DFT results

CuAu-ordered Ga0.5Al0.5As, Fe on the Al site, ordered alloy; DD-RSH-CAM; closest iron–arsenic distance, charge state 0: 2.47 Å; Fe off-site displacement, q = 0: 0.01 Å; closest iron–arsenic distance, charge state -1: 2.50 Å; Fe off-site displacement, q = -1: 0.01 Å
HfO2(-111) (monoclinic, hydroxylated, 2.3 terminal OH nm⁻² + 2.3 bridging OH nm⁻²), Br atom (bonded to Br, and to Hf of the surface) of intact adsorbed Br2, adsorbed at a surface density of 0.76 × 10¹⁴ per cm²; PBEsol ΔSCF on r²SCAN+rVV10 geometries (remark: its lab check passed, but had no case like this; less sure, as electrons probably drifted into a level that the hole pulls down); BE(Br 3d5/2) relative to E_vac of the surface prior to adsorption (single-line experimental calibration): 75.39 eV
gas-phase proton-transfer reaction SiF3I + HI → SiF2I2 + HF; ωB97X-D3(BJ); ΔS_rxn at 298 K and 1 bar: 1.1 J/(mol K); ZPE contribution to the enthalpy of reaction: 4.6 kJ/mol
the gas-phase ion-pair formation e⁻ + PMe2(NEtMe) → PMe(NEtMe)⁺ + CH3⁻ + e⁻; B2GP-PLYP-D3(BJ)//ωB97X-D3(BJ) (remark: not checked against measurements); thermochemical reaction threshold ΔE(0 K): 8.97 eV
Si, Ni-Bi pair (Ni_i–Bi_Si), N↑ − N↓ equivalent to 0 μB at q = +1 and 1 μB at q = 0; HSE06 hybrid DFT (remark: the pair isn't bound at some charges; such values missed their lab check); photoluminescence linewidth at 0 K for recombination of a conduction-band electron with the defect in charge state +1: 0.05 eV; emission FWHM at 0 K for hole capture in charge state 0: 0.06 eV
N2OSi2 (Cmc21), O-N pair (O_N–N_O), charge-state-specific ground-state geometry; r2SCAN meta-GGA (remark: not checked against measurements); trap level Et − Ev (0/2−): 4.37 eV; rate of change with pressure of ET − EV for the (0/-2) level: 12 meV/GPa; d(EC − ET)/dp, 0/-2 level: 54 meV/GPa
amorphous Ga-Zn-O with Ga:Zn = 5:1, O atom (bonded to 2 Ga and 1 Zn; 3.57 Å from the defect) at interstitial H (charge -1; as a hydroxyl; nearest metals Ga at 2.3 Å, Ga at 2.6 Å, Ga at 2.7 Å, Zn at 3.0 Å and Ga at 3.2 Å); LAK on r²SCAN geometries (remark: such values missed their lab check; a learned potential made the glass; metals trap two of the electrons; includes a lasting rearrangement of the glass); ¹⁷O QCC (C_Q): 5.31 MHz
parallel bilayer of CdI2-type ZnBr2 on GaSe in AbbA AbC stacking, sites labeled bottom to top, uppercase for anions and lowercase for cations, strained to the same lattice parameter; rev-vdW-DF2 (remark: not checked against measurements; sensitive to the choice of valence shells); interlayer sliding energy relative to the AbbA BcA registry: 58.06 meV per unit cell; vertical distance between the nearest atomic planes of adjacent layers: 3.843 Å
NNb (P-6m2), Mn on the N site, Δμi ≤ 0 and vacancy E_f ≥ 0 as the only bounds on the rich limits, no limits from other compounds; r2SCAN meta-GGA (remark: not checked against measurements); heat of solution of bulk manganese at the Nb-rich limit: 5.06 eV; heat of solution of bulk manganese at the N-rich limit: 7.72 eV
ordered Hf0.5Zr0.5O2 (Pc), W-La pair (W_Hf–La_Hf), alloy with ordered site occupancies, energetically preferred defect structure taken separately for each charge; DD-r²SCAN (remark: not checked against measurements); lowest principal elastic dipole moment at charge +1 and EF = Ev (positive sign: defect expands the lattice): 8.2 eV; middle eigenvalue of the elastic dipole tensor, charge state +1, EF at the valence band maximum (positive for lattice expansion): 15.5 eV; largest eigenvalue of the defect force-dipole tensor at charge +1, with the Fermi level at the valence band edge (positive when the defect expands the lattice): 16.0 eV
second transition state in the aqueous oxidation of the Si-Si bond of SiH2(OH)-SiH3 (a cluster model of silicon) by H2O2 with F⁻, 3 further explicit waters, etchant at 1 mol/L, its parts already together, multistep oxidation; at this point: 2 H transfers; B3LYP-D4/C-PCM; Si–Si(leaving group) distance: 2.374 Å; magnitude of the imaginary vibrational frequency: 354 cm-1
reaction ZrCpCl* → Zr(Cp)* + Cl* on Al-terminated D023-ZrAl3(110); harmonic transition-state theory on optB88-vdW//rev-vdW-DF2 (remark: the same calculation in rev-vdW-DF2 missed its lab check on barriers); log10(kf/s⁻¹) at 200 °C: 7.5; log10(kf/s⁻¹) at 300 °C: 8.5; log10(kf/s⁻¹) at 400 °C: 9.2; lg(k_rev/s⁻¹) at 300 °C, site-normalised, unit coverages: 7.4
tetragonal (P42/nmc) ZrO2 with S on 1.56% of the anion sites, stress-free, Zr32O63S cell; HSE06 hybrid DFT (remark: not checked against measurements; the tetragonal cell is distorted, and is tetragonal only on average); calculated bandgap energy (counting any defect levels): 4.77 eV
intermediate of the gas-phase ligand exchange Mo(CH2CHCH2)Cp(CO)2 + BCl3 → MoCpCl(CO)2 + BCl2CH2CHCH2, singlet spin state, old bonds retained alongside the new; ωB97X-D3(BJ); S − S(separated reactants) at 298 K and 1 bar: -184.0 J/(mol K); sum of Hirshfeld atomic charges Σq over the fragment from reactant 1: 0.35 e
F-terminated amorphous SiO2 (4.1 F nm⁻²), Mo atom (bonded to 4 N) of intact adsorbed Mo(NtBu)2(NMe2)2, adsorbed at a surface density of 0.69 × 10¹⁴ per cm²; PBEsol ΔSCF on r²SCAN+rVV10 geometries (remark: its lab check passed, but had no case like this; one small patch, and a learned potential made the glass; the surface is metastable, as it has a lower form; its calibration, in a metal, may not carry over; less sure for a transition metal in a compound); BE(Mo 3d5/2) relative to E_vac of the surface prior to adsorption (single-line experimental calibration): 235.87 eV
gas-phase ligand metathesis Ir(acac)(CO)2 + GeH4 → IrH(CO)2 + GeH3OC(CH3)(CHC(CH3)(O)), acac: acetylacetonate; PW6B95-D3(BJ)//ωB97X-D3(BJ) (remark: not checked against measurements; the saddle lies below the separated products); enthalpy barrier at 298 K with respect to the free reactants on the singlet potential energy surface: 126.1 kJ/mol
H-passivated Ge(100)-(2×1), one H per dimer atom, with 1.6 O per nm² adsorbed, in-plane supercell area: 1.28 nm2; r²SCAN+rVV10 (remark: a rebuilt layer, which a real surface needn't reach; from a provisional projection); mean O-Ge ICOHP for added O bonded to 2 Ge: -7.15 eV; average covalent bond order ICOBI between O and Ge for newly added O bonded to 2 Ge: 0.79
gaseous Se(OSiMe3), name: (trimethylsiloxo)selenium; ωB97M-V//ωB97X-D3(BJ) (remark: not checked against measurements); adiabatic electron affinity: 2.01 eV
amorphous In-Zn-O with In:Zn = 2:1, Zn atom (bonded to 4 O; 3.08 Å from the defect) at interstitial H (charge -1; as H on metal; nearest metals In at 1.8 Å, In at 2.0 Å, Zn at 2.9 Å, Zn at 3.1 Å and In at 3.4 Å); LAK on r²SCAN geometries (remark: such values missed their lab check; a learned potential made the glass; usually not the lowest form at this charge); ⁶⁷Zn quadrupolar coupling constant C_Q: 18.2 MHz
gas-phase ligand-exchange reaction MoBr4 + SiH(CH3)3 → MoHBr3 + SiBr(CH3)3; PW6B95-D3(BJ)//ωB97X-D3(BJ) (remark: not checked against measurements); transition-state enthalpy relative to the separated reactants at 298 K for the triplet pathway: 58.3 kJ/mol
low-density non-crystalline InGaZnO4 (mass density 4.75 g/cm³), O atom (bonded to 2 Ga and 1 Zn; 3.59 Å from the defect) at interstitial H (charge -1; as a hydroxyl; nearest metals Zn at 2.6 Å, Zn at 2.7 Å, In at 3.0 Å, Ga at 3.5 Å and In at 3.8 Å); r2SCAN meta-GGA (remark: such values missed their lab check; a learned potential made the glass; the structure isn't a minimum in HSE06; metals trap two of the electrons, and in HSE06 such forms are almost never as stable as charge +1; includes a lasting rearrangement of the glass); ¹⁷O QCC (C_Q): 5.69 MHz; EFG asymmetry parameter η: 0.20
β-Si3N4(0001) with 6.0 NH2 and 6.0 NH per nm², band of the N-H stretch of hydrogen-bonded NH bonded to two Si (one mode per cell) at the reacting site after the step N-HfCl(NH2)2* + NH3 → N-Hf(NH2)3* + HCl (earlier: HfCl4 binds at N-H and loses Cl as HCl, then NH3 replaces the grafted group's Cl with NH2, releasing HCl (twice)), 1.5 nm² cell; DFT (PBEsol) (remark: the product may have lower forms); mean length of the bonds involved in the stretch: 1.049 Å
interstitial La in amorphous GeO2, charge: +1, configurational average over supercells; PBEsol on r²SCAN geometries (remark: not checked against measurements; a learned potential made the glass; a lower path may be missing; charge or spin leaves the guest in some cells); energy barrier to migrate 10 Å from the most stable site: 2.88 eV
clean (111) surface of rhodium, Si atom (in C3H9Si; bonded to 3 C, and to Rh of the surface) of the adsorbed product of the step SiMe3(NMe2) → SiMe3* + NMe2*, adsorbed at a surface density of 1.01 × 10¹⁴ per cm²; PBEsol ΔSCF on r²SCAN+rVV10 geometries (remark: not checked against measurements; the product may have lower forms); core-level Si 2p3/2 binding-energy shift (relative to Si bonded to N and 3 C in gaseous SiMe3(NMe2), after adding the adsorbate-free surface's work function): -1.47 eV